Q: What does B3LYP-D4/C-PCM with no outer waters give for [WO2(OH)2(H2O)2] in water (distorted octahedral, singlet)?
A: The W–O(oxo) bond distance is 1.736 Å, the r(W-OH) is 1.942 Å and the W–O(H2O) bond length is 2.371 Å.

Q: What does B3LYP-D4/C-PCM with no outer waters give for the [WO3(OH)]⁻ anion in water (tetrahedral, singlet)?
A: The W–O(oxo) bond distance is 1.764 Å and the r(W-OH) is 1.920 Å.